O vacancy with added F near the interface of nitrided SiO2 on the polar faces of 4H-SiC, d = 0.9 Å into nitrided a-SiO2, interface 1 (4H-SiC Si face, (0001)) by HISS (remark: one site in one model; the same calculation in HSE06 missed its lab check) → (+1/0) charge transition level above the VBM of 4H-SiC 2.67 eV, (0/-1) charge transition level above the VBM of 4H-SiC 3.32 eV